First-principles data

Task: estimate the harmonic transition-state theory on RPBE//rev-vdW-DF2 result for the reaction SiH3N(CH3)2* → SiH2N(CH3)2* + H* on Si-terminated C49-TiSi2(021) (axes a < c < b) (remark: the surface itself rearranges).
Answer: log10 of the forward rate constant in s⁻¹ (200 °C) 12.5, log10 of the forward rate constant in s⁻¹ (300 °C) 12.7, log10 of the forward rate constant in s⁻¹ (400 °C) 12.8, log10 of the backward rate constant in s⁻¹ (300 °C, per site at unit coverages) 9.8 and log10 of the reaction probability per collision from the gas (300 °C) -6.6

Q: What does HSE give for tetragonal (P42/nmc) Hf0.5Zr0.5O2 with Gd on 3.12% of the cation sites, Ga on 3.12% of the cation sites and compensating vacancies on 1.56% of the O sites (stress-free, one quasi-random Hf15Zr15GdGaO63 cell) (remark: not checked against measurements; the tetragonal cell is distorted, and is tetragonal only on average; 4f levels left out)?
A: The calculated band gap (counting any defect levels) is 5.76 eV.

Q: What does HSE give for oxygen vacancy (V_O) in amorphous indium gallium zinc oxide with In:Ga:Zn = 5:1:6 (simulation cell of 162 atoms, sample ID 3) (remark: a learned potential made the glass; not checked against measurements; the highest saddle's energy is only estimated; corrected for the glass's own relaxation)?
A: The long-range migration barrier from the deepest site (charge +2) is 1.43 eV.

Task: estimate the r²SCAN result for an In atom (neighbours O at 2.13, 2.13, 2.14, 2.20, 2.23 and 2.27 Å; nearest metal Ga at 2.99 Å; 2.83 Å from the defect) at interstitial H (charge 0; as H on metal; nearest metals Ga at 2.2 Å, In at 2.8 Å, Ga at 2.8 Å, Ga at 3.0 Å and Ga at 3.1 Å) in amorphous In-Ga-O with In:Ga = 1:5 (remark: a learned potential made the glass; the structure isn't a minimum in HSE06; this form is never the stable one in HSE06).
Answer: net s spin on the atom (in its PAW sphere) -0.002 electrons, net p spin on the atom (in its PAW sphere) -0.002 electrons and net d spin on the atom (in its PAW sphere) 0.000 electrons

Q: What does optB88-vdW//r2SCAN+rVV10 give for the reaction Ge-H* + SiH3Cl → Ge-SiH2Cl* + H2 on 2×1-reconstructed Ge(100) with both atoms of each dimer terminated by one H apiece (cell footprint 1.28 nm²) (remark: r2SCAN+rVV10 missed its lab check on barriers)?
A: The activation barrier (from the adsorbed state) is 1.93 eV and the transition-state energy (relative to the separated reactants) is 1.59 eV.

Q: What does HSE06 on r2SCAN geometries give for an O atom (neighbours Ga at 1.93 Å (which has 4 O), In at 2.07 Å (4 O), In at 2.27 Å (6 O), In at 2.51 Å (6 O); 3.47 Å from the defect) at an O vacancy (charge +1; the missing O was bonded to 3 In and 2 Zn; nearest metals In at 2.4 Å, Zn at 2.4 Å, In at 2.5 Å, Zn at 2.5 Å and In at 2.6 Å) in amorphous In-Ga-Zn-O (In:Ga:Zn = 4:1:1) (remark: a learned potential made the glass; it may ionize in a larger cell; this form is never the stable one in HSE06)?
A: The net s spin on the atom (in its PAW sphere) is 0.005 electrons and the net p spin on the atom (in its PAW sphere) is 0.049 electrons.

Task: estimate the scalar-relativistic LDA result for an isolated pair of neutral Te and Ta atoms (lowest electronic state found, relative to the separate atoms) (remark: not checked against measurements).
Answer: interaction energy (0.4 Å apart) 8257.9 eV, interaction energy (0.45 Å apart) 5691.9 eV, interaction energy (0.5 Å apart) 4051.1 eV, interaction energy (0.6 Å apart) 2203.2 eV, interaction energy (0.7 Å apart) 1256.4 eV and interaction energy (0.8 Å apart) 738.8 eV

Q: What does LAK on r2SCAN geometries give for an O atom (bonded to 2 In and 1 Ga at 1.86 to 2.12 Å) (the higher in coupling of 2 such) in amorphous In-Ga oxide (In:Ga = 2:1) (defect-free, quenched sample 2) (remark: such values missed their lab check; a learned potential made the glass)?
A: The quadrupole coupling C_Q of ¹⁷O is 4.85 MHz.